XeF4 (P21/c): theory against experiment

### Density
| source | value | notes |
|---|---|---|
| r2SCAN+rVV10 | 4.4 g/cm³ | calculated |
| r2SCAN+D4 | 4.23 g/cm³ | calculated |
| lab | 4.04 g/cm³ | monoclinic, X-ray diffraction |
| lab | 4100 kg/m³, or 4.1 g/cm³ | solid, 298 K |
| lab | 4 g/cm³ | solid |
| lab | 4070 kg/m³, or 4.07 g/cm³ | solid |

### Debye temperature
| source | value | notes |
|---|---|---|
| r2SCAN+rVV10 | 185 K | calculated |
| lab | 122 K | solid, stated as somewhat uncertain |

### Formation energy
| source | value | notes |
|---|---|---|
| r2SCAN+rVV10 | -0.769 eV/atom | calculated |
| r2SCAN+D4 | -0.727 eV/atom | calculated |
| lab | -261.5 kJ/mol, or -0.5421 eV/atom | formation enthalpy, solid, 298 K |
| lab | -267.1 kJ/mol, or -0.5537 eV/atom | formation enthalpy, solid, 298.15 K |
| lab | -62.5 kcal/mol, or -0.542 eV/atom | formation enthalpy, solid, single crystal, 298 K |
| lab | -60 kcal/mol, or -0.52 eV/atom | formation enthalpy, solid, 298 K, solution-reaction calorimetry |